{"compound": "grain-boundary diffusion of W along the (11-21)[1-100] symmetric tilt boundary of hcp Ru", "method": "RPBE", "remark": "the same calculation in r2SCAN missed its lab check", "Ea along [1-100], with any defect formation energy included [eV]": 3.05, "Ea along [11-2-6], with any defect formation energy included [eV]": 3.05, "minimum activation energy over directions, referenced to bulk diffusion [eV]": -1.85, "Qgb,min − Q_bulk + E_seg [eV]": -2.00}